DFT results

r2SCAN+rVV10 predicts that (Ga, F) co-substituted perovskite BaZrO3 (1 Ga on Zr sites and 1 F on O sites per 8 formula units) (most stable of the configurations tested, unstressed, P4 space group) (remark: not checked against measurements) has a CN_eff(Zr) of 6, a maximum deviation of zirconium from its ideal crystallographic position of 0.14 Å, an average distance from Ga to its bonded neighbors of 2.023 Å, a minimum first-shell bond length R_min of Ga of 1.937 Å, a CN_eff(Ga) of 5.7 and a maximum deviation of gallium from its ideal crystallographic position of 0.13 Å. r2SCAN+rVV10 gives a periodic anatase TiO2/ZrO2 (100) heterostructure (3 + 1 cation planes per period, cell relaxed to zero stress, P21/m) (remark: not checked against measurements) a CN_eff(Zr) of 5.9, a maximum deviation of zirconium from its ideal crystallographic position of 0.13 Å and a maximum deviation of oxygen from its ideal crystallographic position of 0.31 Å.